DFT results

[PET-OMat-S (machine-learned potential)] rhombohedral Hf2V4C5 in R-3m (remark: without LO-TO splitting): highest optical phonon frequency at Γ = 735 1/cm
[PET-OMat-S (machine-learned potential)] trigonal CrTiN2 in P-3m1, +1% (0001) biaxial strain: average volume per atom = 9.3 Å^3/atom
[PBE0@PBE] orthorhombic hafnium zirconate in Cmmm: computed E_g = 6.41 eV
[rigid-ion Morse (force field)] MgZn3O4 in P3m1, -3.6% biaxial strain in the (11-20) plane: strain energy per atom = 10.63 meV atom⁻¹, average in-plane stress (tensile positive) = -3.364 GPa